hexagonal BN, +2% strain applied along the [0001] axis; DFT-LDA; effective mass of electrons: 0.54 m₀
AlB7N8 [Imm2], at 4 GPa; DFT-LDA; effective mass of electrons: 0.98 m₀
Cd6Te5Se [P31m], (0001)-plane biaxial strain: +2.4%; PBE+D3; effective mass of electrons: 0.05 m₀
SiSe2 [C2], ε_biax = +2% in the (001) plane, all other strains zero; DFT (PBEsol); effective mass of electrons: 0.48 m₀
2H-WSe2, (0001)-plane biaxial strain: -3%; GFN1-xTB (tight binding); effective mass of electrons: 0.42 m₀
Li2CuF4 [P21/c]; PBE+D3(BJ) (remark: doubtful); effective mass of electrons: 5.14 m₀
Ba3AlAs3 [Cmce], (001)-plane biaxial strain: +1.5%; DFT (PBEsol); effective mass of electrons: 0.63 m₀
PbBi2TiO6 [R32], at 6 GPa; DFT-LDA; effective mass of electrons: 3.01 m₀
Mg2STe [P4/mmm], at 8 GPa; DFT (PBE); effective mass of electrons: 0.27 m₀
Zr3Si3N8 [R3]; AM05; effective mass of electrons: 1.06 m₀
HfZr2O6 [Immm], at 3 GPa; DFT (PBEsol); effective mass of electrons: 0.78 m₀
TlO4I [F-43m]; r2SCAN meta-GGA; effective mass of electrons: 1.04 m₀
PbMg5S3Se3 [Cm], at 2 GPa; DFT (PBEsol); effective mass of electrons: 0.33 m₀
K2S2O4ClF [Pm], uniaxially strained by -3% along [100], zero transverse strain; DFT-LDA (remark: doubtful); effective mass of electrons: 0.26 m₀
Ge3Si13 [Pm], -0.75% biaxial strain in the (001) plane; GFN1-xTB (tight binding) (remark: doubtful: the gap is so narrow that the bands may be inverted); effective mass of electrons: 0.39 m₀
In2Al3P3As2 [R3m], (0001)-plane biaxial strain: +0.8%; SCAN; effective mass of electrons: 0.36 m₀